1. PdAg2Se (Cmcm): r²SCAN electronic DOS in a window of about ±0.4 eV centered on the Fermi energy 0.141 states/eV per atom
2. tetragonal NiPtAl4 (P4/mmm, no. 123), 1 + 1 superlattice: LDA (VWN) electronic DOS in a window of about ±0.4 eV centered on the Fermi energy 0.418 states/eV per atom
3. rhombohedral Zr4CuZnGa2 (R-3m, no. 166): GGA-PBEsol electronic DOS in a window of about ±0.4 eV centered on the Fermi energy 0.696 states/eV per atom
4. trigonal Pd2Ga3 (P-3m1, no. 164): r2SCAN+rVV10 electronic DOS in a window of about ±0.4 eV centered on the Fermi energy 0.256 states/eV per atom
5. orthorhombic La2Co2Si3Ge3 (Pmm2, no. 25), 1 + 1 superlattice: GGA-PBEsol electronic DOS in a window of about ±0.4 eV centered on the Fermi energy 0.370 states/eV per atom
6. orthorhombic Pt2CuAl3 (Cmmm, no. 65): LDA (VWN) electronic DOS in a window of about ±0.4 eV centered on the Fermi energy 0.237 states/eV per atom
7. rhombohedral Mg2PdCu3 (R-3m, no. 166): r2SCAN+rVV10 electronic DOS in a window of about ±0.4 eV centered on the Fermi energy 0.320 states/eV per atom
8. Pt3Cu2 (R-3m): r²SCAN electronic DOS in a window of about ±0.4 eV centered on the Fermi energy 0.764 states/eV per atom